First-principles data

## cubic perovskite STO
r²SCAN0 results
remark: of the electrons alone, at long wavelengths
refr. index: 2.18
n_max − n_min: 0.000
measured: refractive index 2.41 (cubic, mean index); SrTiO3 (phase not stated): size of the birefringence 0.0024 (single crystal, fully 18O-substituted, approximate low-temperature maximum, under 1.40 kV/cm along [110], rotating analyzer)

## wurtzite CdSe [P63mc]
HSE06+D3 results
remark: of the electrons alone, at long wavelengths
refr. index: 2.44
n_max − n_min: 0.0211
measured: refractive index 2.64, size of the birefringence 0.019 (single crystal, positive (ne > no))

## zirconium dioxide [P4_2/nmc]
r²SCAN+D3 results
remark: of the electrons alone, at long wavelengths
refr. index: 2.26
n_max − n_min: 0.124
measured: ZrO2 (phase not stated): size of the birefringence 0.07; ZrO2 (tetragonal, P42/nmc): refractive index 2.05 (film, visible region, approximate)

## brown phase BaNd2CuO5
LDA results
remark: of the electrons alone, at long wavelengths
refr. index: 2.42
n_max − n_min: 0.152